DFT results

According to r2SCAN meta-GGA, an O atom (bonded to 1 In, 1 Ga and 1 Zn; 2.73 Å from the defect) at an O vacancy (charge 0; the missing O was bonded to 1 Ga and 2 Zn; nearest metals Zn at 1.7 Å, Ga at 1.9 Å, Zn at 2.5 Å, Zn at 3.3 Å and Ga at 3.8 Å) in low-density a-InGaZnO4 (ρ = 5.53 g/cm³) (remark: such values missed their lab check; a learned potential made the glass; it may ionize in a larger cell) has a C_Q (e²qQ/h) of ¹⁷O of 5.49 MHz and an EFG asymmetry parameter η of 0.44. According to transition-state theory on optB88-vdW//r2SCAN+rVV10, the reaction HfCpCl3 → C5H4Cl3Hf* + H* (by C-H scission; HfCpCl3 = trichloro(cyclopentadienyl)hafnium) at a full inhibitor layer of acetic acid (bound by AcOH → C2H3O2* + ½ H2; 7.4 per nm²) on bare tungsten(110) (1.48 nm² cell, gas at 10 Pa) (remark: not checked against measurements; from a constrained structure, not a true saddle; the inhibitors move aside, over an unknown barrier; with estimated vibrations) has a log k (base 10, k in s⁻¹) for the surface reaction from the adsorbed state at 250 °C of -41.2.